Simulation summary

DFT (PBE) gives the FeB-type TiSi(010) surface (3.6 Å film) a mean distance to the nearest neighbour of 2.489 Å, a distance between the film's outermost nuclei of 2.118 Å and a shortest distance between two atoms of 2.400 Å. rVV10 gives a sheet of SnO (Pmn21) (3 layers) a mean distance to the nearest neighbour of 2.166 Å, a height between the outermost atoms of 14.52 Å and a mean spacing of the layers of 5.911 Å. DFT (PBEsol) gives the TaNbN(11-20) surface (P3m1) (4.6 Å film) a mean distance to the nearest neighbour of 2.054 Å, a distance between the film's outermost nuclei of 2.987 Å and a shortest distance between two atoms of 1.998 Å. DFT (PBE) gives the InGaAlAs3(11-20) surface (P3m1) (4.2 Å film) a mean distance to the nearest neighbour of 2.464 Å, a distance between the film's outermost nuclei of 2.890 Å and a shortest distance between two atoms of 2.419 Å.